Relaxed structures from a DFT study of interstitial Ga near the interface of amorphous Al2O3 on amorphous InGaZn4O7

They can include metastable forms and reference structures, such as a clean host or a free molecule. Learned potentials proposed many of the starting structures, and made any amorphous part.

A periodic cell (Al52Ga12In11O155Zn44, net moment 1 μB), relaxed in r2SCAN:
274
Lattice="11 0 0 0 11 0 0 0 25.5228" pbc="T T T"
Al 3.601 1.369 0.029
Zn 3.543 4.397 0.063
Zn 0.539 1.347 0.231
O 5.484 3.865 0.167
O 8.559 7.772 0.177
Al 10.654 4.592 0.356
Zn 2.206 6.978 0.4
Zn 5.074 8.637 0.401
Ga 6.624 0.505 0.523
Zn 10.498 7.901 0.503
O 6.999 9.738 0.586
In 7.548 5.815 0.682
O 3.19 8.854 0.795
Zn 8.608 2.293 1.448
O 2.978 5.605 1.441
O 5.995 7.202 1.431
O 3.931 1.862 1.692
O 10.409 1.535 1.839
O 6.861 1.359 2.13
O 7.732 3.971 2.055
O 10.841 4.465 2.139
O 0.873 7.581 2.082
In 7.741 8.443 2.133
In 5.675 3.178 2.29
Zn 4.461 6.495 2.395
O 8.681 6.574 2.543
Zn 1.355 5.669 2.608
Zn 2.36 8.877 2.66
Zn 10.721 10.876 2.818
O 9.545 9.327 2.975
O 1.675 10.664 3.017
Ga 3.051 0.934 3.055
Zn 0.338 2.762 3.168
O 4.861 4.856 3.342
Zn 10.497 7.652 3.534
In 8.939 4.794 3.629
O 3.795 7.882 3.629
O 6.96 9.55 3.683
Zn 6.343 0.577 3.843
O 2.159 2.41 3.813
O 4.424 10.944 3.779
O 5.447 2.461 4.416
Zn 5.241 8.955 4.444
O 1.94 5.437 4.467
Ga 8.671 9.974 4.639
O 10.189 3.333 4.699
In 3.42 3.823 4.711
O 10.303 0.123 4.804
Zn 5.737 5.755 4.84
O 0.959 8.353 4.819
O 9.952 6.302 5.037
Zn 2.624 7.251 5.091
Zn 1.059 10.304 5.231
O 7.562 4.997 5.263
O 7.682 0.406 5.36
Zn 4.366 0.598 5.639
O 6.375 7.38 5.583
In 0.361 4.792 5.777
Zn 9.456 1.587 5.856
Ga 8.149 6.827 5.922
O 8.932 8.628 5.884
O 2.515 0.267 6.133
O 4.682 4.65 6.118
In 6.473 3.244 6.17
O 5.007 9.752 6.216
In 10.806 7.932 6.583
O 1.886 3.587 6.668
O 3.311 7.664 6.842
Zn 1.57 1.664 6.949
Zn 6.648 10.74 6.89
O 5.472 1.433 7.06
O 8.24 2.475 7.105
Zn 5.383 8.103 7.239
Zn 2.968 9.598 7.306
O 0.882 9.492 7.381
O 10.759 1.486 7.532
O 0.594 6.154 7.466
O 8.727 6.773 7.75
Zn 4.719 5.09 8.002
O 6.274 3.979 8.248
Zn 2.384 6.767 8.241
O 6.739 9.552 8.409
Zn 4.257 1.132 8.536
Zn 9.741 2.849 8.48
Ga 2.014 3.811 8.535
Zn 0.097 10.831 8.508
O 5.637 6.728 8.568
Zn 7.01 2.231 8.7
O 2.622 2.097 8.89
Zn 7.332 5.55 8.856
O 3.905 10.247 8.921
Zn 10.293 5.683 8.963
In 8.295 8.391 9.098
O 3.16 5.083 9.163
O 8.847 4.411 9.358
O 0.45 3.944 9.468
O 9.53 10.023 9.542
O 5.709 1.336 9.907
O 2.42 7.629 9.907
O 8.62 1.922 9.988
Zn 5.693 10.169 10.055
O 1.206 10.91 10.136
O 10.486 7.002 10.386
Zn 5.564 7.245 10.427
O 7.573 6.989 10.466
Ga 8.6 0.242 10.72
In 2.882 9.549 10.654
In 2.153 1.633 10.92
Ga 8.44 3.549 11.025
Ga 1.155 7.161 11.13
Zn 10.824 9.722 11.063
Zn 3.482 5.09 11.217
Ga 5.421 2.419 11.328
O 4.788 8.789 11.305
O 7.179 10.333 11.313
O 6.649 3.809 11.392
Zn 0.394 4.345 11.415
O 3.735 3.156 11.579
O 3.468 0.27 11.799
Zn 9.025 6.837 11.823
O 9.925 0.147 12.018
O 9.576 4.696 11.955
O 4.972 6.083 11.954
O 1.226 8.793 11.985
O 1.714 5.66 12.094
O 0.742 2.546 12.195
O 9.303 8.611 12.639
O 8.444 2.262 12.721
Zn 6.536 5.296 12.732
Ga 10.218 1.687 12.845
Zn 4.64 7.729 13.022
Zn 7.638 9.502 12.977
O 5.576 1.609 13.128
Al 4.043 0.52 13.416
O 8.078 6.186 13.599
Zn 10.966 8.794 13.562
Zn 4.299 3.273 13.787
Zn 9.453 4.774 13.917
O 2.933 7.481 13.923
Ga 7.109 2.38 13.979
Zn 1.602 2.907 14.133
Al 1.816 5.969 14.07
O 3.088 1.697 14.216
O 0.298 7.036 14.231
O 6.329 8.243 14.166
O 6.268 4.035 14.297
O 3.02 4.587 14.299
O 4.183 9.979 14.338
O 0.428 4.496 14.421
O 10.738 1.565 14.61
O 7.119 10.625 14.59
O 1.216 9.887 14.701
Al 7.678 7.285 14.938
Al 2.75 8.941 14.881
Al 5.728 9.685 15.25
Ga 9.513 2.982 15.425
Al 0.289 0.141 15.533
O 7.87 1.855 15.797
O 9.121 7.942 15.815
Al 10.975 7.023 15.945
Al 8.008 0.105 15.987
Al 6.037 4.73 16.021
O 9.65 10.524 15.992
O 4.765 3.217 16.145
Al 3.325 4.374 16.142
O 4.528 5.747 16.106
O 1.627 5.986 16.135
O 1.888 3.288 16.242
Al 0.521 4.519 16.269
O 7.078 6.279 16.264
O 3.136 8.456 16.541
O 5.295 0.154 16.575
O 10.098 5.677 16.669
O 6.386 8.916 16.742
O 0.864 0.624 17.032
O 10.483 3.197 17.026
O 7.451 4.02 17.042
O 0.345 8.402 17.045
Al 9.735 9.086 16.996
Al 4.751 1.755 17.108
Al 3.536 6.527 17.444
Al 1.597 2.082 17.487
Al 8.505 5.418 17.483
Al 7.651 2.337 17.641
O 7.63 0.154 17.757
Al 1.932 8.713 17.823
Al 6.456 7.519 17.889
O 3.24 1.534 17.952
O 3.189 4.771 17.951
Al 6.024 10.275 18.03
O 6.017 2.301 18.311
O 5.022 6.681 18.498
O 7.768 6.606 18.623
O 2.418 7.254 18.629
O 9.015 1.937 18.736
O 9.404 9.485 18.678
O 1.179 3.021 18.923
O 2.172 10.088 18.854
Al 10.316 3.208 18.978
O 9.179 4.589 19.034
O 6.059 8.879 19.146
Al 8.997 0.209 19.247
Al 3.275 0.388 19.296
O 5.027 0.125 19.377
Al 2.54 4.245 19.495
Al 5.628 3.144 19.797
O 6.422 4.701 20.044
O 3.865 3.103 20.141
O 1.134 5.335 20.055
Al 8.218 5.611 20.142
Al 5.194 5.974 20.11
Al 9.962 8.511 20.05
O 0.691 8.448 20.151
O 10.641 0.296 20.265
Al 2 7.011 20.338
Al 1.142 10.17 20.449
O 7.764 0.01 20.534
O 9.387 6.968 20.467
O 3.569 5.595 20.642
Al 5.035 8.673 20.596
O 2.395 0.444 20.833
Al 6.078 0.394 20.917
O 10.527 3.066 20.859
O 3.296 8.366 20.986
O 5.832 2.108 21.197
O 5.844 7.19 21.222
Al 0.558 4.39 21.408
O 9.406 9.203 21.584
Al 10.727 1.496 21.661
O 5.304 10.002 21.69
Al 4.155 2.656 21.902
O 8.344 5.556 22.007
O 2.173 3.78 22.05
O 1.816 6.664 22.139
Al 9.002 7.321 22.178
Al 8.403 10.552 22.212
O 0.887 10.094 22.383
O 9.226 1.192 22.53
Al 3.264 5.361 22.529
Al 2.298 0.334 22.632
O 3.914 1.153 22.805
O 4.679 4.109 22.828
Al 2.956 8.085 22.768
O 1.031 1.66 22.928
O 10.761 4.82 22.946
O 6.829 0.357 22.977
O 7.623 7.92 23.047
Al 5.958 7.23 23.118
O 4.19 6.846 23.173
O 10.42 7.526 23.249
Al 8.922 4.606 23.343
O 7.523 3.401 23.396
Al 10.601 9.324 23.437
Al 5.043 10.564 23.413
O 3.229 9.845 23.49
Al 7.882 1.691 23.571
Al 0.793 6.38 23.665
Al 1.603 3.299 23.789
O 8.95 9.975 23.875
Al 6.007 4.222 24.017
O 2.242 5.113 24.091
O 5.736 8.883 24.108
O 6.506 5.881 24.227
O 1.912 7.875 24.239
Al 7.698 8.903 24.567
O 2.993 2.761 24.751
Al 2.102 9.571 25.038
O 5.034 0.424 25.084
O 0.364 3.172 25.115
O 9.052 4.749 25.118
O 0.276 9.538 25.131
O 7.995 1.484 25.288
O 2.153 0.343 25.441
O 0.305 6.158 25.421

A periodic cell (Al52Ga12In11O155Zn44, charge +2, net moment 1 μB), relaxed in r2SCAN:
274
Lattice="11 0 0 0 11 0 0 0 25.5228" pbc="T T T"
Al 3.628 1.363 0.043
Zn 3.594 4.409 0.058
Zn 0.551 1.338 0.161
O 5.528 3.89 0.172
O 8.575 7.778 0.19
Zn 2.301 6.938 0.304
Al 10.676 4.603 0.353
Zn 10.534 7.92 0.436
Zn 5.104 8.663 0.379
Ga 6.657 0.518 0.517
In 7.563 5.843 0.65
O 7.016 9.749 0.589
O 3.223 8.841 0.782
Zn 8.63 2.316 1.42
O 2.998 5.619 1.444
O 6.017 7.219 1.445
O 3.984 1.838 1.716
O 10.432 1.557 1.814
O 7.755 3.996 2.04
O 6.896 1.361 2.137
O 10.838 4.482 2.149
O 0.873 7.611 2.091
In 7.744 8.469 2.121
In 5.711 3.182 2.248
Zn 4.468 6.529 2.378
Zn 1.351 5.712 2.544
O 8.694 6.617 2.594
Zn 2.379 8.87 2.59
Zn 10.69 10.884 2.731
O 9.536 9.353 2.976
O 1.683 10.666 3.009
Ga 3.081 0.933 3.053
Zn 0.34 2.765 3.141
O 4.835 4.845 3.28
Zn 10.462 7.651 3.468
In 8.941 4.799 3.6
O 3.809 7.915 3.637
O 6.969 9.597 3.675
O 2.156 2.39 3.805
Zn 6.316 0.624 3.862
O 4.399 10.946 3.891
O 5.493 2.492 4.352
O 1.92 5.455 4.428
Zn 5.293 8.954 4.444
In 3.398 3.833 4.648
Ga 8.663 10.018 4.619
O 10.172 3.349 4.677
Zn 5.751 5.691 4.742
O 10.303 0.154 4.761
O 0.923 8.389 4.82
O 9.916 6.344 5.042
Zn 2.581 7.275 5.03
Zn 1.099 10.343 4.99
O 7.567 4.989 5.257
O 7.689 0.443 5.381
O 6.333 7.332 5.492
In 0.342 4.807 5.708
Zn 4.293 0.388 5.772
Ga 8.122 6.853 5.829
Zn 9.415 1.58 5.856
O 8.864 8.675 5.904
In 6.426 3.215 6.11
O 4.649 4.664 6.053
O 2.411 0.115 6.201
O 5.228 9.683 6.31
In 10.758 7.974 6.526
O 1.752 3.493 6.569
O 3.229 7.675 6.809
Zn 1.456 1.58 6.933
O 5.388 1.433 7.038
Zn 6.702 10.82 6.969
O 8.191 2.508 7.111
Zn 5.188 7.907 7.079
O 0.485 6.149 7.379
Zn 2.774 9.531 7.45
O 10.649 1.355 7.54
O 8.565 6.818 7.72
O 0.84 9.214 7.706
Zn 4.605 5.057 7.97
O 6.147 3.945 8.177
Zn 2.227 6.798 8.224
Ga 1.912 3.775 8.436
Zn 4.164 1.145 8.524
Zn 9.687 2.804 8.479
Zn 7.257 5.48 8.5
Zn 0.051 10.736 8.545
O 5.701 6.774 8.571
Zn 6.88 2.202 8.662
O 2.489 2.046 8.789
O 7.057 10.256 8.83
O 2.991 5.116 8.889
Zn 10.265 5.657 8.867
O 3.86 10.243 8.919
In 8.09 8.43 8.979
O 0.298 3.876 9.326
O 8.718 4.524 9.287
O 9.533 9.845 9.557
O 5.572 1.395 9.928
O 2.537 7.583 9.93
O 8.453 1.985 9.967
Zn 5.548 10.326 10.19
O 1.114 10.881 10.169
Ga 8.473 0.166 10.382
O 10.6 6.775 10.385
Zn 5.389 7.186 10.441
In 2.785 9.543 10.646
O 7.464 7.531 10.765
In 2.052 1.637 10.855
Ga 8.316 3.668 10.895
Ga 1.243 7.112 11.124
Zn 10.704 9.741 11.22
Ga 5.277 2.514 11.331
Zn 0.301 4.366 11.311
O 4.799 8.849 11.317
O 3.581 3.143 11.398
O 6.593 3.816 11.475
O 7.132 10.627 11.616
Zn 9.13 6.801 11.7
O 3.315 0.235 11.78
O 9.708 0.309 11.802
O 9.457 4.669 11.932
O 0.651 2.599 12.044
O 1.206 8.743 11.972
Zn 3.474 4.905 12.149
O 4.978 6.124 12.075
O 1.609 5.62 12.174
Zn 7.481 8.807 12.4
O 9.426 8.614 12.5
Ga 10.238 1.667 12.831
Zn 6.548 5.308 12.844
O 5.49 1.467 12.979
Ga 7.222 0.764 13.079
Zn 4.598 7.807 13.074
O 8.408 2.188 13.199
Al 3.951 0.45 13.361
O 8.077 6.322 13.61
Zn 0.006 8.696 13.607
Zn 9.677 5.2 13.896
O 2.865 7.428 13.939
Al 1.746 5.908 14.105
O 6.399 8.392 14.077
Zn 1.579 2.727 14.155
O 3.024 4.514 14.167
O 0.119 6.855 14.206
O 3.192 1.68 14.252
Zn 4.562 3.053 14.253
O 4.188 9.932 14.327
O 0.104 1.331 14.353
O 6.329 4.135 14.444
O 0.247 4.247 14.383
Ga 8.07 3.345 14.735
O 7.167 10.815 14.661
O 1.226 9.719 14.766
Al 2.775 8.868 14.948
Al 7.649 7.404 14.993
Al 5.76 9.817 15.268
Al 0.367 0.094 15.523
O 9.139 7.929 15.856
O 8.052 2.005 16.018
O 1.516 5.824 16.011
Al 10.938 6.932 15.986
O 9.704 10.514 15.96
Al 8.146 0.285 16.07
Al 5.935 4.888 16.113
O 4.387 5.808 16.068
O 1.878 3.234 16.18
O 4.728 3.311 16.236
Al 0.344 4.285 16.192
Al 3.178 4.441 16.17
O 6.92 6.436 16.262
O 9.995 5.551 16.536
O 5.311 0.215 16.571
O 3.149 8.391 16.593
O 6.402 8.96 16.689
O 0.946 0.565 17.024
O 7.42 4.18 17.02
Al 9.774 9.104 17.011
O 0.35 8.301 17.076
Al 4.784 1.811 17.194
O 10.679 3.112 17.295
Al 1.464 2.126 17.525
Al 3.58 6.556 17.517
Al 8.55 5.444 17.555
Al 7.795 2.548 17.71
O 7.696 0.084 17.787
O 3.23 1.597 17.947
Al 6.47 7.546 17.852
Al 1.926 8.707 17.867
O 3.129 4.811 17.959
Al 6.055 10.312 18.01
O 6.12 2.381 18.324
O 5.093 6.611 18.485
O 7.809 6.661 18.612
O 2.444 7.257 18.667
O 9.479 9.501 18.698
O 9.002 1.971 18.885
O 2.212 10.091 18.869
O 1.298 2.926 19.129
Al 10.386 3.206 19.073
O 9.179 4.592 19.059
O 5.988 8.887 19.094
O 5.056 0.196 19.339
Al 9.004 0.219 19.267
Al 3.276 0.443 19.269
Al 2.568 4.214 19.518
Al 5.718 3.164 19.841
O 6.487 4.736 20.091
O 1.159 5.332 20.079
Al 5.229 5.984 20.138
Al 10.004 8.537 20.078
O 3.958 3.146 20.161
Al 8.236 5.641 20.173
O 0.731 8.455 20.165
O 10.678 0.307 20.291
Al 2.019 7.002 20.364
O 9.396 7.001 20.484
Al 1.187 10.185 20.457
Al 5.032 8.699 20.593
O 7.778 10.959 20.557
O 3.602 5.616 20.666
O 2.446 0.458 20.84
Al 6.096 0.403 20.873
O 10.524 3.098 20.946
O 3.31 8.377 21.002
O 5.895 2.11 21.23
O 5.868 7.228 21.221
Al 0.611 4.39 21.44
O 9.48 9.221 21.635
Al 10.752 1.499 21.685
O 5.31 10.039 21.672
Al 4.205 2.67 21.913
O 8.389 5.574 22.035
O 2.223 3.786 22.089
O 1.841 6.663 22.161
Al 9.036 7.331 22.202
Al 8.416 10.549 22.235
O 0.942 10.099 22.393
O 9.246 1.186 22.544
Al 3.302 5.378 22.543
Al 2.342 0.348 22.625
O 3.947 1.18 22.835
O 4.717 4.125 22.847
Al 2.977 8.109 22.77
O 6.853 0.347 23.024
O 1.061 1.658 22.968
O 10.815 4.837 22.982
O 7.649 7.944 23.045
Al 5.98 7.26 23.113
O 4.214 6.872 23.192
Al 8.977 4.6 23.343
O 10.44 7.535 23.29
O 7.563 3.415 23.406
Al 10.621 9.347 23.41
Al 5.079 10.597 23.406
O 3.264 9.867 23.508
Al 7.901 1.698 23.567
Al 0.81 6.387 23.667
Al 1.643 3.305 23.81
O 8.977 9.986 23.903
Al 6.053 4.241 24.011
O 2.293 5.136 24.126
O 5.767 8.903 24.102
O 6.522 5.909 24.235
O 1.921 7.903 24.234
Al 7.72 8.92 24.565
O 3.012 2.767 24.8
Al 2.126 9.589 25.031
O 5.06 0.426 25.105
O 0.388 3.184 25.128
O 9.077 4.766 25.126
O 0.298 9.576 25.127
O 8.021 1.504 25.29
O 0.347 6.166 25.442
O 2.184 0.337 25.513

A periodic cell (Al52Ga12In11O155Zn44, charge +1), relaxed in r2SCAN:
274
Lattice="11 0 0 0 11 0 0 0 25.5228" pbc="T T T"
Al 3.632 1.35 0.04
Zn 3.59 4.413 0.056
Zn 0.557 1.327 0.178
O 5.532 3.9 0.155
O 8.565 7.751 0.169
Al 10.679 4.581 0.356
Zn 2.243 6.976 0.384
Zn 10.512 7.899 0.447
Zn 5.099 8.637 0.389
Ga 6.647 0.492 0.522
O 7.011 9.723 0.59
In 7.552 5.81 0.67
O 3.217 8.848 0.784
Zn 8.624 2.289 1.417
O 3.001 5.613 1.438
O 6.008 7.206 1.436
O 3.987 1.831 1.704
O 10.429 1.535 1.8
O 7.755 3.964 2.036
O 6.885 1.35 2.126
O 10.855 4.456 2.143
O 0.901 7.596 2.085
In 7.752 8.441 2.134
In 5.709 3.18 2.254
Zn 4.467 6.52 2.394
O 8.668 6.568 2.545
Zn 1.367 5.671 2.575
Zn 2.404 8.875 2.623
Zn 10.7 10.868 2.734
O 9.561 9.319 2.977
O 1.7 10.671 2.992
Ga 3.097 0.94 3.062
Zn 0.347 2.739 3.152
O 4.853 4.845 3.29
Zn 10.526 7.659 3.502
In 8.955 4.78 3.596
O 3.833 7.919 3.647
O 7.002 9.608 3.673
O 2.168 2.386 3.818
Zn 6.34 0.635 3.869
O 4.421 10.943 3.882
O 5.484 2.498 4.37
O 1.949 5.454 4.442
Zn 5.315 8.98 4.443
Ga 8.69 10.021 4.632
O 10.188 3.328 4.683
In 3.427 3.827 4.681
Zn 5.789 5.705 4.739
O 10.327 0.152 4.753
O 0.985 8.418 4.838
O 9.951 6.37 5.011
Zn 1.135 10.382 4.989
Zn 2.622 7.261 5.06
O 7.594 4.983 5.258
O 7.724 0.477 5.359
O 6.392 7.356 5.46
In 0.363 4.801 5.725
Zn 4.322 0.437 5.758
Zn 9.45 1.614 5.844
Ga 8.179 6.857 5.821
O 8.902 8.709 5.957
In 6.451 3.237 6.128
O 4.678 4.709 6.074
O 2.442 0.143 6.208
O 5.264 9.725 6.317
O 1.857 3.542 6.612
In 10.824 8.015 6.554
O 3.3 7.671 6.834
O 5.4 1.471 7.043
Zn 1.506 1.623 6.954
Zn 5.267 7.932 7.048
Zn 6.738 10.89 6.96
O 8.21 2.506 7.138
O 0.596 6.175 7.387
Zn 2.857 9.559 7.428
O 10.696 1.376 7.543
O 8.634 6.789 7.705
O 0.934 9.203 7.79
Zn 4.63 5.119 7.964
O 6.157 3.962 8.215
Zn 2.275 6.863 8.268
Zn 4.187 1.203 8.529
Zn 9.714 2.826 8.473
Ga 1.957 3.824 8.467
Zn 7.288 5.496 8.481
O 5.718 6.781 8.545
Zn 0.101 10.754 8.552
Zn 6.918 2.221 8.69
O 2.525 2.101 8.849
Zn 10.275 5.677 8.775
In 8.166 8.539 8.842
O 7.151 10.41 8.843
O 3.896 10.299 8.93
O 3.077 5.118 9.11
O 8.751 4.56 9.309
O 0.351 3.89 9.369
O 9.602 9.889 9.62
O 5.583 1.442 9.958
O 8.506 2.035 10.012
O 2.627 7.623 9.981
Zn 5.618 10.388 10.151
O 1.128 10.958 10.212
O 10.695 6.718 10.348
Ga 8.516 0.212 10.401
Zn 5.504 7.335 10.377
In 2.819 9.634 10.649
O 7.518 7.673 10.697
In 2.02 1.732 10.9
Ga 8.336 3.718 10.91
Ga 1.27 7.191 11.119
Zn 3.478 5.135 11.183
Ga 5.279 2.562 11.348
Zn 0.325 4.476 11.283
O 4.838 8.957 11.287
Zn 10.748 9.828 11.288
O 3.588 3.212 11.481
O 6.604 3.854 11.476
Zn 9.126 6.855 11.492
O 7.176 10.66 11.641
O 3.243 0.315 11.861
O 9.732 0.368 11.88
O 9.483 4.765 11.932
O 4.964 6.178 11.926
O 1.226 8.786 12.008
O 1.747 5.695 12.145
O 0.657 2.742 12.21
Zn 7.557 8.842 12.415
O 9.492 8.54 12.532
Zn 6.476 5.34 12.806
Ga 10.185 1.768 12.903
O 5.473 1.518 13.004
Zn 4.7 7.877 12.971
Ga 7.202 0.793 13.094
O 8.35 2.237 13.223
Al 3.954 0.515 13.405
O 7.951 6.361 13.611
Zn 9.701 5.566 13.742
Zn 0.037 8.594 13.651
O 3.006 7.56 13.88
Al 2.081 6.045 14.027
O 6.369 8.438 14.047
Zn 1.634 2.688 14.087
Zn 4.512 3.149 14.198
O 2.809 4.388 14.246
O 0.253 6.662 14.261
O 4.206 10.008 14.343
O 0.105 1.389 14.405
O 3.209 1.671 14.407
O 6.375 4.151 14.438
O 7.191 10.791 14.642
O 9.782 3.917 14.744
Ga 8.025 3.291 14.809
O 1.222 9.703 14.758
Al 2.83 8.955 14.944
Al 7.56 7.419 15.005
Al 5.769 9.836 15.258
Al 0.338 0.07 15.504
O 9.07 7.85 15.858
O 7.886 1.929 16.032
O 4.335 5.734 15.989
O 1.872 6.039 15.972
O 9.699 10.468 15.961
Al 8.117 0.228 16.098
Al 2.982 4.453 16.128
Al 5.901 4.887 16.092
Al 0.263 6.774 16.101
O 1.428 3.317 16.192
O 4.664 3.306 16.193
Al 10.725 3.887 16.241
O 6.758 6.48 16.231
O 5.355 0.216 16.58
O 3.187 8.472 16.584
O 6.417 8.964 16.665
O 10.244 5.538 16.818
O 7.548 4.242 16.881
O 0.946 0.581 16.985
O 0.388 8.287 17.039
Al 9.761 9.007 16.977
Al 4.894 1.84 17.158
O 9.902 2.937 17.383
Al 3.498 6.505 17.402
Al 1.627 2.042 17.496
Al 8.646 5.435 17.649
Al 8.015 2.624 17.709
Al 6.407 7.499 17.792
O 7.735 10.986 17.818
O 3.304 1.596 17.926
O 3.052 4.729 17.912
Al 1.959 8.718 17.858
Al 6.069 10.286 18.011
O 6.213 2.463 18.253
O 5.028 6.537 18.409
O 7.765 6.634 18.591
O 2.422 7.224 18.618
O 9.515 9.436 18.682
O 1.129 2.942 18.93
O 2.242 10.106 18.855
O 5.893 8.837 19.043
O 8.817 1.898 19.189
Al 10.242 3.079 19.194
O 9.106 4.55 19.178
Al 8.954 0.13 19.3
O 5.111 0.217 19.339
Al 3.339 0.431 19.282
Al 2.514 4.191 19.485
Al 5.732 3.135 19.795
O 3.934 3.106 20.116
O 6.442 4.73 20.095
O 1.133 5.293 20.069
Al 5.18 5.967 20.079
O 0.753 8.431 20.138
Al 10.025 8.506 20.081
Al 8.146 5.65 20.22
O 10.692 0.265 20.284
Al 2.027 6.969 20.337
Al 1.203 10.168 20.447
O 9.348 6.995 20.48
O 3.562 5.592 20.624
Al 5.013 8.671 20.58
O 7.748 10.782 20.584
O 2.456 0.459 20.825
Al 6.118 0.375 20.922
O 10.579 3.037 20.99
O 3.292 8.347 20.98
O 5.897 2.099 21.201
O 5.856 7.194 21.175
Al 0.602 4.387 21.46
Al 10.758 1.426 21.713
O 9.542 9.195 21.655
O 5.268 10.01 21.662
Al 4.213 2.651 21.885
O 2.216 3.756 22.064
O 8.364 5.578 22.062
O 1.827 6.637 22.143
Al 9.04 7.319 22.211
Al 8.407 10.472 22.252
O 0.956 10.083 22.379
O 9.231 1.127 22.53
Al 3.294 5.352 22.525
Al 2.354 0.329 22.624
O 3.958 1.163 22.812
O 4.717 4.11 22.814
Al 2.968 8.081 22.759
O 6.831 0.326 22.983
O 1.072 1.624 22.975
O 10.791 4.834 22.976
O 7.632 7.979 22.992
O 4.214 6.847 23.147
Al 5.978 7.242 23.087
O 10.443 7.507 23.296
O 7.56 3.391 23.389
Al 8.962 4.591 23.358
Al 10.627 9.321 23.404
Al 5.066 10.561 23.406
O 3.262 9.842 23.494
Al 7.892 1.669 23.551
Al 0.822 6.364 23.679
Al 1.659 3.276 23.808
O 8.973 9.954 23.915
Al 6.049 4.235 23.993
O 2.285 5.104 24.097
O 5.755 8.875 24.099
O 6.537 5.901 24.202
O 1.938 7.869 24.234
Al 7.707 8.892 24.571
O 3.04 2.757 24.783
Al 2.128 9.572 25.025
O 5.056 0.403 25.091
O 0.4 3.17 25.114
O 9.075 4.738 25.132
O 0.304 9.544 25.113
O 8.005 1.474 25.272
O 0.343 6.148 25.441
O 2.186 0.33 25.471
